Calculated properties

HoMn₂Si₂ in I4/mmm, (100) slab, 3.8 Å thick film
functional: DFT-PBEsol
surface energy: 2.21 J/m^2

Ba₂MnO₃ in C2/c, S dopant on an O site (site 2 of 4), substitution level 1/12
functional: hybrid DFT (HSE06)
remark: not the ground state
calculated width of the largest electronic gap close to EF: 2.744 eV
calculated HOMO-LUMO gap: 2.744 eV
cell spin magnetic moment: 20 μB
maximum spin magnetic moment on a single atom: 4.181 μB

HfBiTe in R-3m
functional: DFT (r2SCAN)
electronic DOS in a window of about ±0.2 eV centered on the Fermi energy: 0.414 states/eV per atom

MnFeSi₂ in Fm-3m
functional: WC
electronic DOS in a window of about ±0.4 eV centered on the Fermi energy: 0.747 states/eV per atom

Pd₈Cu₃ in C2/m
functional: OFR2
calculated bandgap energy: 0.00 eV

Fr₂ScInBr₆ in Fm-3m, Zn dopant on an In site, substitution level 1/4
functional: DFT-PBEsol
remark: doubtful: the moment doesn't fit the electron count, so bands are partly filled on this k-mesh
cell spin magnetic moment: 0.732 μB
maximum spin magnetic moment on a single atom: 0.252 μB

La₂NBi in P4/nmm, (100) slab, 4.8 Å thick film
functional: BLYP
electron affinity (EA): 1.68 eV

PbZr₃O₇ in P2₁/m, P dopant on an O site (site 6 of 7), substitution level 1/28
functional: hybrid DFT (HSE06)
calculated width of the largest electronic gap close to EF: 1.875 eV
calculated HOMO-LUMO gap: 1.763 eV
cell spin magnetic moment: 1 μB
maximum spin magnetic moment on a single atom: 0.430 μB

La₂Rh₂Pd₄B in P4/mmm, neutral missing Rh atom, 36-atom supercell
functional: DFT-PBEsol
electronic DOS in a window of about ±0.4 eV centered on the Fermi energy: 0.183 states/eV per atom

MgGa in Cmcm, (110) slab, 11.0 Å thick film
functional: DFT-PBEsol
remark: doubtful
electronic DOS in a window of about ±0.2 eV centered on the Fermi energy: 0.305 states/eV per atom

ScAuIn₅ in P4/mmm, neutral antisite In on the Au sublattice, 28-atom supercell
functional: DFT (r2SCAN)
electronic DOS in a window of about ±0.4 eV centered on the Fermi energy: 0.413 states/eV per atom

AtCl3 in Cmc21
functional: HSE06+D3(BJ)
remark: doubtful: it relaxed to a cell whose proportions differ from the given one's by over 8%
G_VRH: 4.04 GPa
aggregate Young's modulus Y (VRH): 10.97 GPa
Poisson's ratio (Voigt–Reuss–Hill average): 0.356